Calculated properties

Crystal & Space group & Method & Remark & Result \\
\hline
V₂Ga & #139 & PET-OMAD-S (machine-learned potential) & - & elastic constant C44 80.95 GPa; Poisson's ratio (Hill average) 0.322; longitudinal speed of sound in a polycrystal 5.873 km/s; transverse speed of sound in a polycrystal 3.010 km/s; elastic Debye temperature 421.5 K \\
InGa₃P₃Bi & #160 & MACE-MPA-0 (machine-learned potential) & doubtful: the cell is unstable against strain in DFT & elastic constant C44 7.42 GPa; Poisson's ratio (Hill average) 0.379; longitudinal speed of sound in a polycrystal 3.691 km/s; transverse speed of sound in a polycrystal 1.629 km/s; elastic Debye temperature 188.8 K \\
Hf3VN4 & P-6m2 & MACE-MPA-0 (machine-learned potential) & - & elastic constant C44 108.7 GPa; Poisson's ratio (Hill average) 0.265; longitudinal speed of sound in a polycrystal 5.864 km/s; transverse speed of sound in a polycrystal 3.317 km/s; elastic Debye temperature 494.5 K \\
ordered Ga₀.₇₅Al₀.₂₅P₀.₅Sb₀.₅ & #156 & PET-MAD-S 1.6 (machine-learned potential) & - & elastic constant C44 30.31 GPa; Poisson's ratio (Hill average) 0.257; Vickers hardness (empirical estimate) 5.472 GPa; longitudinal speed of sound in a polycrystal 4.908 km/s; transverse speed of sound in a polycrystal 2.809 km/s; elastic Debye temperature 320.0 K \\
WRuSi₂ & #187 & PET-OMAD-S (machine-learned potential) & - & elastic constant C44 184.1 GPa; Poisson's ratio (Hill average) 0.317 \\
Au3AgCu2 & P4/mmm & EAM (force field) & - & elastic constant C44 57.05 GPa; Poisson's ratio (Hill average) 0.373; longitudinal speed of sound in a polycrystal 3.460 km/s; transverse speed of sound in a polycrystal 1.556 km/s; elastic Debye temperature 210.8 K \\
Zr3IrRh2Zn3 & P-62m & MACE-MPA-0 (machine-learned potential) & - & elastic constant C44 53.97 GPa; Poisson's ratio (Hill average) 0.397; longitudinal speed of sound in a polycrystal 4.223 km/s; transverse speed of sound in a polycrystal 1.747 km/s; elastic Debye temperature 227.9 K \\
CaNi₃Al₂ & #191 & HSE06 & - & elastic constant C44 71.46 GPa; Poisson's ratio (Hill average) 0.238; longitudinal speed of sound in a polycrystal 6.385 km/s; transverse speed of sound in a polycrystal 3.742 km/s; elastic Debye temperature 500.9 K \\